Computed values

ωB97M-V//ωB97X-D3(BJ) predicts that the gas-phase silylation ScCp2Cl + SiH4 → Sc(SiH3)CpCl + CpH has a Eckart tunneling factor at the highest transition state (100 °C) of 1, a Eckart tunneling factor at the highest transition state (200 °C) of 1, a Eckart tunneling factor at the highest transition state (300 °C) of 1 and a Eckart tunneling factor at the highest transition state (400 °C) of 1.
r²SCAN on HSE06 geometries predicts that F on O's site next to S on O's site in monoclinic HfO2 [P21/c] (charge 0, spin 1/2, on the O site with 3 Hf at a mean 2.08 Å and the O site with 3 Hf at a mean 2.08 Å, about C1 symmetry) (remark: this charge is never the stable one) has a net spin on all the F atoms of 0.04 electrons, a net spin on all the Hf atoms of 0.66 electrons, a net spin on all the O atoms of 0.28 electrons and a net spin on all the S atoms of 0.02 electrons.
r²SCAN ΔSCF on r²SCAN+rVV10 geometries gives an O atom (bonded to C, and to Al of the surface; accepting an H bond from O) of intact adsorbed 2,2,6,6-tetramethyl-3,5-heptanedione (enol) on amorphous Al2O3 with 7.2 OH per nm² (coverage 0.45 per nm²) (remark: not checked against measurements; one small patch, and a learned potential made the glass; the surface is metastable, as it has a lower form) a core-level O 1s binding-energy shift (relative to O bonded to C in gaseous Hthd) of 0.60 eV, an initial-state part of the O 1s shift (relative to O bonded to C in gaseous Hthd) of 1.29 eV and a final-state (screening) part of the O 1s shift (relative to O bonded to C in gaseous Hthd) of -0.69 eV.
r²SCAN predicts that an In atom (with a share of the trapped electrons; neighbours O at 2.17, 2.22, 2.22, 2.25 and 2.64 Å; nearest metal In at 2.83 Å; 5.46 Å from the defect) at interstitial H (charge -1; as a hydroxyl; nearest metals Zn at 2.4 Å, In at 2.6 Å, In at 2.7 Å, Zn at 2.8 Å and In at 2.9 Å) in non-crystalline In-Zn oxide of metal composition In:Zn = 2:1 (remark: such values missed their lab check, which had only other elements; a learned potential made the glass; it may ionize in a larger cell; metals trap two of the electrons, and in HSE06 such forms are almost never as stable as charge +1; includes a lasting rearrangement of the glass) has a quadrupole coupling C_Q of ¹¹⁵In of 198 MHz and a field-gradient asymmetry η of 0.77.
r²SCAN+rVV10 gives a zero-bias MIM junction of FE ZrO₂(111) (Pca2_1) with Ru(0001) on both sides (6 cation planes thick, hcp Ru strained to fit the film, abrupt single-domain model, polarization counted from cubic fluorite, polarized from bottom to top, with one O vacancy just under cation plane 2 from the bottom (by its place in the cubic fluorite), on a site that is threefold in the bulk, one per 46 Å², neutral cell, planes counted from the interface that the polarization points away from) (remark: not checked against measurements; the defect may be spread over several sites) a mean cation Bader charge in cation plane 1 of 2.51 e, a mean cation Bader charge in cation plane 2 of 2.67 e, a mean cation Bader charge in cation plane 3 of 2.68 e, a mean cation Bader charge in cation plane 4 of 2.68 e, a mean cation Bader charge in cation plane 5 of 2.68 e and a mean cation Bader charge in cation plane 6 of 2.52 e.
r²SCAN gives grain-boundary diffusion of H along the (101̄2)[12̄10] symmetric tilt boundary of hcp Ru (remark: this method missed its lab check) a segregation energy from its most stable site in bulk Ru (negative if bound) of -0.09 eV.
r²SCAN gives a Ga atom (with a share of the trapped electrons; neighbours O at 1.85, 1.92 and 1.97 Å; nearest metal Ga at 2.37 Å; 1.68 Å from the defect) at an O vacancy (charge 0; the missing O was bonded to 3 Ga; nearest metals Ga at 1.6 Å, Ga at 1.7 Å, Zn at 3.4 Å, Zn at 3.4 Å and Ga at 3.5 Å) in amorphous Ga-Zn oxide (Ga:Zn = 2:1) (remark: not checked against measurements; a learned potential made the glass; includes a lasting rearrangement of the glass; with the core hole its sign may differ) an initial-state Ga 1s binding-energy shift (relative to its element's mean in the defect-free film) of 0.18 eV and an initial-state Ga 1s binding-energy shift (relative to the same atom without the defect) of -0.16 eV.
r²SCAN with HSE06 band edges predicts that P on Mg's site in MgAl2O4 spinel [Fd-3m] (in the growth that favours it most, with chemical potentials relative to the elements of 0 eV for P and -2.57 eV for Mg) (remark: not checked against measurements) has a formation energy with Fermi level at valence band top (charge +2) of -3.62 eV, a formation energy with Fermi level at valence band top (charge +1) of 0.11 eV, a formation energy with Fermi level at valence band top (charge 0) of 5.21 eV and a formation energy with Fermi level at valence band top (charge -1) of 10.90 eV.
rev-vdW-DF2 on r²SCAN+rVV10 geometries predicts that one Ne atom in Ga₂O₃ (amorphous) (site of lowest insertion energy in one supercell, nearest atom of the unperturbed glass 2.41 Å from its center, tightest contact Ne–O 2.54 Å) (remark: not checked against measurements; a learned potential made the glass) has a solution energy (from the free gas, negative if bound) of 0.32 eV.
HSE06 on r²SCAN geometries predicts that an O atom (bonded to 3 Ga; 2.92 Å from the defect) at an O vacancy holding two H (charge +2; as one H on metal and a hydroxyl; the missing O was bonded to 2 In and 2 Ga; nearest metals Ga at 1.9 Å, Ga at 2.4 Å, In at 2.5 Å, In at 3.0 Å and In at 3.4 Å) in a-InGaZnO (In:Ga:Zn = 2:3:1) (remark: such values missed their lab check; a learned potential made the glass) has a quadrupole coupling C_Q of ¹⁷O of 6.62 MHz.
HSE06 ΔSCF on r²SCAN+rVV10 geometries gives a surface O atom (bonded to H and Si, and to Hf of the adsorbate; level with the adsorbate-free surface's top heavy atom) beside the adsorbed product of the step O-Hf(NEt2)3* + H2S → O-Hf(NEt2)2(SH)* + HNEt2 (earlier: Hf(NEt2)4 binds at O-H and loses NEt2 as HNEt2) on (101) surface of α-cristobalite SiO₂ with a single-silanol density of 4.9 nm⁻² (0.61 nm⁻² coverage) (remark: its lab check passed, but had no case like this; the product may have lower forms) a core-level O 1s binding energy (from the vacuum level of the adsorbate-free surface, calibrated to one measured line) of 538.87 eV and a core-level O 1s binding-energy shift (relative to the substrate's own line) of 0.92 eV.
r²SCAN+rVV10 gives the etch step *ZnF + HF(g) → *ZnF-F + H (on 1 O), where F is shared with Zn and Zn (HF splitting its H-F bond) on wurtzite ZnO(101̄0) fluorinated to 11.9 F nm⁻² (r(Zn–O) 1.88, 1.93 and 1.99 Å, r(Zn–F) 2.05 Å in the initial state, 1.34 nm² cell) (remark: the surface is metastable, as it has a lower form) a highest occupied level of the slab (before the step, relative to vacuum) of -7.96 eV, a lowest unoccupied level of the slab (before the step, relative to vacuum) of -6.21 eV and a change in the cell's outward dipole (with the products adsorbed, from the surface before the step) of 0.31 e Å.
ωB97X-D3(BJ) gives the reactant complex of the gas-phase protolysis Al(CH3CH(CH3)O)(CH3)2 + CH3C(O)OH → Al(CH3C(O)O)(CH3)2 + CH3CH(CH3)OH (total electron spin 0) a Al-O distance (bond that the reaction breaks) of 1.73 Å, a Al-O Mayer bond order (bond that the reaction breaks) of 1.05, a H-O distance (bond that the reaction breaks) of 0.97 Å, a H-O Mayer bond order (bond that the reaction breaks) of 0.90, a Al-O distance (bond that the reaction forms) of 2.07 Å and a Al-O Mayer bond order (bond that the reaction forms) of 0.34.
r²SCAN gives cubic ZnS (F-43m) with Al on 6.25% of the Zn sites (1.6×10²¹ cm⁻³) (periodic array of neutral dopants, at the undoped r2SCAN lattice, no spin-orbit coupling) (remark: not checked against measurements) a Fermi level above the conduction band edge (undoped host with as many electrons in rigid bands) of 1.178 eV and a density of states at the Fermi level (undoped host with as many electrons in rigid bands) of 8.2e+21 per eV per cm³.
HSE06 ΔSCF on r²SCAN geometries gives a Ga atom (neighbours O at 1.80, 1.88, 1.88 and 1.88 Å; nearest metal Zn at 2.96 Å) in amorphous Ga-Zn oxide (Ga:Zn = 1:1) (defect-free, quenched sample 7) (remark: not checked against measurements; a learned potential made the glass) a core-level Ga 2p binding-energy shift (relative to its element's mean in the defect-free film) of -0.14 eV.
r²SCAN gives vacancy-compensated Be-doped Hf₀.₅Zr₀.₅O₂ (monoclinic, P21/c) with 3.12% Be on cation sites and 1.56% vacancies on O sites (in-plane cell vectors of the polar phase's (001) plane scaled by -2% biaxial strain, own orientation of lowest energy, one special quasi-random Zr₁₆Hf₁₅BeO₆₃ cell) (remark: not checked against measurements) an energy relative to the polar Pca21 film of -47.8 meV per formula unit.
r²SCAN-D4/SMD//B3LYP-D4 predicts that the aqueous cleavage of the Si-P bond of SiH2(OH)-PH2 (a cluster model of phosphorus-doped silicon) by NH2O⁻ (3 further explicit waters, etchant at 1 mol/L, associative path) (remark: this method missed its lab check) has a Gibbs energy of the product complex relative to the separated reactants (25 °C) of -73.9 kJ/mol.
RPBE predicts that the molybdenum self-interstitial in Al₈Mo₃ [C2/m, #12] (lattice parameter β = 101 deg) (remark: the same calculation in r2SCAN missed its lab check on diffusion in compounds; its lowest form is Mo on Al's site plus Al interstitial; a lower path may exist; the path runs obliquely to this direction) has a migration barrier (along c) of 0.85 eV, an activation energy of diffusion, formation plus migration (along c, stoichiometric crystal at 300 °C) of 5.84 eV and a saddle-point energy relative to the unreconstructed defect (along c) of 0.59 eV.
HSE06 on r²SCAN geometries gives a Zn atom (neighbours O at 1.88 and 1.89 Å; H at 1.56 Å; nearest metal Zn at 2.93 Å; 1.56 Å from the defect) at an O vacancy with one H 2.5 Å away (charge 0; as H on metal; the missing O was bonded to 1 Ga and 2 Zn; the metals nearest to the vacant site are Ga at 1.7 Å, Zn at 1.8 Å, Zn at 2.2 Å, Ga at 3.5 Å and Zn at 3.6 Å) in low-density amorphous InGaZnO₄ (5.24 g/cm³) (remark: not checked against measurements; a learned potential made the glass; the isotropic part lacks core polarization; this form is never the stable one in HSE06) an isotropic ⁶⁷Zn hyperfine coupling of -9.8 MHz, a principal ⁶⁷Zn hyperfine value (smallest in size) of -6.5 MHz, a principal ⁶⁷Zn hyperfine value (middle in size) of -10.7 MHz and a principal ⁶⁷Zn hyperfine value (largest in size) of -12.4 MHz.
harmonic transition-state theory on RPBE//rev-vdW-DF2 gives the dissociation SiH₄* → SiH₃* + H* on the mixed Ni/Si-terminated NiSi(111) surface precovered with 1.9 dmap per nm² (1.54 nm² cell, dmap: 1-dimethylamino-2-propoxide) (remark: the layer has a lower arrangement that the search missed) a log10 of the reaction probability per collision from the gas (300 °C, if the layer doesn't block it) of -10.4.
ωB97M-V/SMD//B3LYP-D4 predicts that the aqueous cleavage of the B-O bond of BF2-OSi(OH)3 (a cluster model of borosilicate glass) by H3PO4 (3 further explicit waters, etchant at 1 mol/L, associative path) (remark: this method missed its lab check) has an electronic energy of the intermediate relative to the separated reactants (adduct) of -113.0 kJ/mol.
PBE0-D3(BJ)//ωB97X-D3(BJ) gives the formation of the La(NCO)₂⁺/NCO⁻ ion pair in electron collisions with free La(NCO)₃ molecules (remark: not checked against measurements) a thermochemical threshold energy at 0 K of 7.46 eV.
LAK on r²SCAN geometries gives a Zn atom (bonded to 4 O at 1.94 to 2.04 Å) in non-crystalline In-Zn oxide of metal composition In:Zn = 1:3 (non-defective cell, melt-quench realization 7) (remark: such values missed their lab check; a learned potential made the glass) a quadrupole coupling C_Q of ⁶⁷Zn of 18.2 MHz.
rev-vdW-DF2//r²SCAN+rVV10 gives GaMe3 adsorbed on GaN(0001), with H on three in four of the top Ga atoms (molecular adsorption, coverage 0.95 nm⁻²) (remark: not checked against measurements; the slab has an unscreened polarization field; at best metastable, as a reacted form is lower in r2SCAN+rVV10; a bond of the surface opens) an adsorption energy (negative if bound) of -0.83 eV.